According to DD-PBE0 on HSE06 geometries, vanadium (V, which isn't a vacancy) on Ti's site in anatase TiO2 [I41/amd] (charge -1, spin 1, about C2v symmetry) has a total spin population on the O atoms of 0.08 electrons, a total spin population on the Ti atoms of 0.18 electrons and a total spin population on the V atoms of 1.75 electrons.
According to DD-PBE0 on HSE06 geometries, the complex formed by an O self-interstitial and S substituting for O (O$_{i}$–S$_{O}$) in alpha-quartz silica [P3$_{2}$21] (q = -1, S = 1/2, approximately C1 symmetry) (remark: this charge is never the stable one) has a total spin population on the O atoms of 0.25 electrons, a total spin population on the S atoms of 0.77 electrons and a total spin population on the Si atoms of -0.01 electrons.